{"formula": "amorphous HfO2 with 6.7 OH per nm²", "case": "C atom (bonded to 2 C and N) of intact adsorbed aniline, coverage 0.84 per nm²", "xc": "HSE06 ΔSCF on r2SCAN+rVV10 geometries", "remark": "not checked against measurements; one small patch, and a learned potential made the glass", "C 1s CLS (ref. C bonded to N and 2 C in gaseous aniline) [eV]": -0.76}
{"formula": "α-cristobalite SiO2(101) surface with 4.9 single silanol groups per nm²", "case": "C atom (in C11H24N3Zr; bonded to 3 H and N; one of 6 alike) of reacted ZrCp(NMe2)3 (turned into C11H24N3Zr (with H from the slab, on O)), surface coverage 0.61 nm⁻²", "xc": "PBEsol ΔSCF on r2SCAN+rVV10 geometries", "remark": "not checked against measurements; other products may be lower", "ΔBE(C 1s) relative to C bound to 3 H and N in CpZr(NMe2)3 vapor [eV]": 0.36}
{"formula": "Ru(0001)-(2×2) with 0.25 ML of O in hcp sites", "case": "C atom (bonded to 3 H and Si; C-Si 1.86 Å; one of 4 alike) of intact adsorbed SiMe3(NHSiMe3), surface coverage 0.99 nm⁻²", "xc": "RPBE ΔSCF on r2SCAN+rVV10 geometries", "remark": "not checked against measurements; the hole is probably overscreened in this small cell", "core-level C 1s binding-energy shift (relative to C bonded to 3 H and Si in gaseous SiMe3(NHSiMe3), after adding the adsorbate-free surface's work function) [eV]": -0.23}
{"formula": "Si0.5Ge0.5(100) passivated with OH on the Si end and H on the Ge end of every dimer, switching sides from one dimer to the next in the row", "case": "C atom (in C3H9Si; bonded to 3 H and Si; one of 3 alike) of the adsorbed product of the step O-H* + SiMe3(NMe2) → O-SiMe3* + HNMe2, surface coverage 0.82 nm⁻²", "xc": "r2SCAN ΔSCF on r2SCAN+rVV10 geometries", "remark": "not checked against measurements; one random arrangement of the alloy; the product may have lower forms", "binding-energy offset of the C 1s XPS peak from that of C bonded to 3 H and one Si in gas-phase N-(trimethylsilyl)dimethylamine [eV]": -1.00, "C 1s BE shift (initial-state only, vs. C bound to 3 H and Si in TMSDMA gas) [eV]": 0.52, "final-state (relaxation) part of the C 1s binding-energy shift vs C bound to 3 H and one Si in gaseous (dimethylamino)trimethylsilane [eV]": -1.52}